Computed values

## tetragonal HfTiNbPb [#99]
DFT-LDA results
formation enthalpy: -0.13 eV atom⁻¹

## orthorhombic Au12Sn3Sb [#42]
SevenNet-l3i5 (machine-learned potential) results
formation enthalpy: -0.03 eV atom⁻¹

## trigonal PtIr2Si2 [#164]
RPA@r2SCAN results
remark: doubtful: it includes the strain energy of another functional's geometry
formation enthalpy: -0.51 eV atom⁻¹

## monoclinic In6AlAs2Sb5 [#8]
SevenNet-0 (machine-learned potential) results
formation enthalpy: -0.16 eV atom⁻¹

## orthorhombic Ba2Ca2LiZn [#38]
DFT-LDA results
remark: doubtful: it relaxed to a cell whose proportions differ from the given one's by over 8%
formation enthalpy: -0.02 eV atom⁻¹

## trigonal Ga2B4N3P3 [#156]
PET-MAD-S 1.6 (machine-learned potential) results
formation enthalpy: -0.28 eV atom⁻¹

## orthorhombic PbLi4P2 [#65]
vdW-DF3-opt1 results
remark: doubtful: it includes the strain energy of another functional's geometry
formation enthalpy: -0.29 eV atom⁻¹

## Sn3Bi6Te11Se [Cm]
LAK results
remark: doubtful: it includes the strain energy of another functional's geometry
formation enthalpy: -0.15 eV atom⁻¹

## orthorhombic Hf3Ni [#63]
PET-OMat-S (machine-learned potential) results
formation enthalpy: -0.25 eV atom⁻¹

## BaSr3Au4Pb4 [C2/m]
TPSS results
remark: doubtful: it includes the strain energy of another functional's geometry
formation enthalpy: -0.52 eV atom⁻¹

## trigonal Au3CoIn2 [#156]
DFT (PBEsol) results
formation enthalpy: 0.13 eV atom⁻¹

## triclinic Pb4H6Cl10Si4 [#2]
PET-OMat-S+D3(BJ) (machine-learned potential) results
formation enthalpy: -0.53 eV atom⁻¹